Computed values

Ti3Zr2HfN6 [C2/m] by r²SCAN+rVV10 => average DOS within approximately ±0.4 eV of the Fermi level 0.382 states/eV per atom, enthalpy of mixing ΔH_mix from the R-3m end members HfTiN2 and ZrTiN2 0.024 meV per atom
Ni4Y3La [Cm] by GGA-PBEsol => average DOS within approximately ±0.4 eV of the Fermi level 0.764 states/eV per atom, isotropic shear modulus μ (Hill approximation) 24.56 GPa, VRH-averaged elastic modulus E 66.67 GPa, Γ-point frequency of the computational cell's topmost phonon branch 178.5 1/cm, enthalpy of mixing ΔH_mix from the Cmcm end members LaNi and YNi 6.290 meV per atom, VRH Poisson's ratio 0.357